- BaSrTi2O6 (I4mm): DFT (PBE) (remark: doubtful: the cell and its end members may not have kept one structure) energy of mixing ΔE_mix (reference states: BaTiO3 and SrTiO3, both in space group P4mm) 8.982 meV per atom